{"compound": "cubic NiAl (110)/cubic YN (100)", "method": "r²SCAN+rVV10", "minimum distance across the interface d_min [angstrom]": 2.00, "interfacial dipole [eV]": 2.16}
{"compound": "Pmmn Ag3Sn(100) on P6322 SrTa4O11(11-20)", "method": "r²SCAN+rVV10", "minimum distance across the interface d_min [angstrom]": 2.06}
{"compound": "hexagonal BaAgSb (0001)/SiO2 (101) [P4_12_12]", "method": "r²SCAN+rVV10", "minimum distance across the interface d_min [angstrom]": 2.43, "interfacial dipole [eV]": -5.48}
{"compound": "B27-TiB (001)/half-Heusler ThNiSn (110)", "method": "r²SCAN+rVV10", "minimum distance across the interface d_min [angstrom]": 2.13, "interfacial dipole [eV]": 0.23}
{"compound": "Ccce AuSn4(001) on P63/mmc BN(0001)", "method": "r²SCAN+rVV10", "minimum distance across the interface d_min [angstrom]": 3.57, "interfacial dipole [eV]": 0.39}
{"compound": "monoclinic Pd7Se2 (001)/perovskite CaSnO3 (010)", "method": "r²SCAN+rVV10", "minimum distance across the interface d_min [angstrom]": 2.14, "interfacial dipole [eV]": -0.37}
{"compound": "cubic GeTe (100)/cubic C (111)", "method": "r²SCAN+rVV10", "minimum distance across the interface d_min [angstrom]": 2.08}
{"compound": "I4/mcm Mo2B(001) on P21/c ZnAs2(100)", "method": "r²SCAN+rVV10", "minimum distance across the interface d_min [angstrom]": 2.44, "interfacial dipole [eV]": 0.63}
{"compound": "tetragonal Zr2Ni (101)/rhombohedral LiTaO3 (11-20)", "method": "r²SCAN+rVV10", "minimum distance across the interface d_min [angstrom]": 1.93, "interfacial dipole [eV]": 0.05}
{"compound": "hexagonal Ti2InN (0001)/cubic BAs (110)", "method": "r²SCAN+rVV10", "minimum distance across the interface d_min [angstrom]": 2.16, "interfacial dipole [eV]": 0.05}
{"compound": "I4/mmm Hf3Te2(001) on Pbca HfO2(010)", "method": "r²SCAN+rVV10", "minimum distance across the interface d_min [angstrom]": 3.07, "interfacial dipole [eV]": -0.96}
{"compound": "A15 Nb3Te (110)/orthorhombic PtO2 (010)", "method": "r²SCAN+rVV10", "minimum distance across the interface d_min [angstrom]": 1.89, "interfacial dipole [eV]": -3.58}
{"compound": "rutile RuO2 (100)/orthorhombic InS (100)", "method": "r²SCAN+rVV10", "minimum distance across the interface d_min [angstrom]": 2.04, "interfacial dipole [eV]": 0.03}
{"compound": "bcc Ta (110)/monoclinic ZrSe3 (001)", "method": "r²SCAN+rVV10", "minimum distance across the interface d_min [angstrom]": 2.51, "interfacial dipole [eV]": 0.18}
{"compound": "cubic HfB12 (110)/orthorhombic Rb2S3 (100)", "method": "r²SCAN+rVV10", "minimum distance across the interface d_min [angstrom]": 1.84, "interfacial dipole [eV]": -0.08}
{"compound": "I4/mcm CuAl2(110) on R-3 CaPdF6(01-12)", "method": "r²SCAN+rVV10", "minimum distance across the interface d_min [angstrom]": 1.69, "interfacial dipole [eV]": -3.29}
{"compound": "Fd-3m LiZn(100) on I-42m Cu2ZnSiTe4(001)", "method": "r²SCAN+rVV10", "minimum distance across the interface d_min [angstrom]": 2.44, "interfacial dipole [eV]": -0.59}
{"compound": "tetragonal TiAl3 (001)/cubic Si (100)", "method": "r²SCAN+rVV10", "minimum distance across the interface d_min [angstrom]": 2.56, "interfacial dipole [eV]": -0.48}
{"compound": "monoclinic CoGe (001)/cubic MgAl2O4 (100)", "method": "r²SCAN+rVV10", "minimum distance across the interface d_min [angstrom]": 1.84}
{"compound": "orthorhombic YGe (010)/orthorhombic BaB2Se6 (001)", "method": "r²SCAN+rVV10", "minimum distance across the interface d_min [angstrom]": 2.76, "interfacial dipole [eV]": -1.52}
{"compound": "Ia-3 La2O3(110) on Pn-3m SiC2N4(110)", "method": "r²SCAN+rVV10", "minimum distance across the interface d_min [angstrom]": 1.57}
{"compound": "Fm-3m Pd(111) on P212121 BaGeO3(001)", "method": "r²SCAN+rVV10", "minimum distance across the interface d_min [angstrom]": 2.15, "interfacial dipole [eV]": 1.93}
{"compound": "cubic Ir3Ge7 (110)/cubic PbSe (110)", "method": "r²SCAN+rVV10", "minimum distance across the interface d_min [angstrom]": 2.51, "interfacial dipole [eV]": 0.38}
{"compound": "tetragonal TiAl3 (001)/triclinic CaGe2O5 (010)", "method": "r²SCAN+rVV10", "minimum distance across the interface d_min [angstrom]": 1.85, "interfacial dipole [eV]": -0.02}
{"compound": "C15 LuIr2 (100)/orthorhombic As2O5 (100)", "method": "r²SCAN+rVV10", "minimum distance across the interface d_min [angstrom]": 2.03, "interfacial dipole [eV]": -2.68}
{"compound": "fluorite-type NiSi2 (111)/α-Mg3Sb2 (0001)", "method": "r²SCAN+rVV10", "minimum distance across the interface d_min [angstrom]": 2.72, "interfacial dipole [eV]": 1.75}
{"compound": "hexagonal PtSb (10-10)/orthorhombic InS (100)", "method": "r²SCAN+rVV10", "minimum distance across the interface d_min [angstrom]": 2.38, "interfacial dipole [eV]": -0.82}
{"compound": "hexagonal Hf (0001)/cubic Dy2O3 (110)", "method": "r²SCAN+rVV10", "minimum distance across the interface d_min [angstrom]": 2.03, "interfacial dipole [eV]": 3.10}
{"compound": "I4/mmm NbGa3(001) on I-42m Cu2ZnGeS4(001)", "method": "r²SCAN+rVV10", "minimum distance across the interface d_min [angstrom]": 2.50, "interfacial dipole [eV]": 0.49}
{"compound": "Cmc21 MoP2(010) on Fm-3m Tl2PtCl6(100)", "method": "r²SCAN+rVV10", "minimum distance across the interface d_min [angstrom]": 3.00, "interfacial dipole [eV]": 0.11}
{"compound": "cubic YbHg (111)/monoclinic MnPS3 (001)", "method": "r²SCAN+rVV10", "minimum distance across the interface d_min [angstrom]": 2.76, "interfacial dipole [eV]": -1.52}
{"compound": "Cmcm NiB(010) on Cmmm Ta5B6(010)", "method": "r²SCAN+rVV10", "minimum distance across the interface d_min [angstrom]": 1.80}